According to DFT-HSE06, Hg substituting for Ag in CrAg3Se4 (P-43m) (1 in 12) has a net spin magnetic moment per cell of 5.779 μB and a maximum local spin moment of 2.622 μB.
At the DFT (LDA) level, a neutral Sn vacancy (9-fold site) in Y3NiSn5 (P31m) (27-atom cell) shows a N(E) within ~0.4 eV of EF of 0.607 states/eV per atom.
At the DFT-PBEsol level, neutral Vac_F in BaO₂F (R3m, rhombohedral) (relative to the pure elements, supercell of 32 atoms) shows an E_form of 2.09 eV.
According to rev-vdW-DF2, CaFePN (P4/nmm, tetragonal) has a calculated band-gap energy of 0.00 eV.